crystal	symmetry	system	theory	remark	result
RuAl	Pm-3m	rearranged defect that replaces one Al with O	PBEsol + defect scattering theory	not checked against measurements; it's magnetic in only some functionals	residual resistivity in the dilute limit 15.6 μΩ cm per at.%
BaTiO$_{3}$ (perovskite, 8 f.u.) with Ca-for-Ti substitution (×1) and O vacancy (×1)	-	most favorable arrangement found, cell and ions relaxed, space group P1, referred to pseudo-cubic axes a ≤ b ≤ c	r2SCAN+rVV10	not checked against measurements; functionals give different space groups; includes local shifts around the defects	mean polar displacement of Ti along c 0.181 Å
amorphous InGaZnO_x (In/Ga/Zn molar ratio 2/1/2)	-	Zn atom (bonded to 4 O; 2.40 Å from the defect) at an O vacancy holding two H (charge +2; as one H on metal and a hydroxyl; the missing O was bonded to 3 In and 1 Zn; nearest metals Zn at 1.9 Å, In at 2.1 Å, In at 2.2 Å, Ga at 3.7 Å and In at 3.8 Å)	r2SCAN	not checked against measurements; a learned potential made the glass; without the cell's charged background, about 0.2 eV higher per unit of positive charge; with the core hole its sign may differ	initial-state Zn 1s binding-energy shift (relative to its element's mean in the defect-free film) -0.10 eV; initial-state Zn 1s binding-energy shift (relative to the same atom without the defect) -0.15 eV
rhombohedral AlLaO$_{3}$	-	nickel incorporated on the aluminum sublattice, total spin moment of 1 μB in the 0 charge state and 2 μB in the -1 charge state	r2SCAN	such energies were too low in their lab check	vertical emission energy if radiative (electron capture at charge 0) 1.99 eV; vertical photoionization energy (electron release from charge -1) 4.09 eV; vertical emission energy if radiative (hole capture at charge -1) 0.29 eV; vertical photoionization energy (hole release from charge 0) 2.40 eV